Within DFT-r2SCAN, Ba2IrN6 in Fm-3m (on the lattice of Ba2IrO6) (remark: doubtful) is found to have an average distance from the N site to its first coordination shell of 1.936 Å.